Calculated properties

According to DFT (PBE), seligmannite (PbCuAsS₃) has an electronic permittivity of 9.22.
At the RPBE level, orthorhombic La₃Ni [Pnma, no. 62] shows a volume of 31.8 Å³/atom.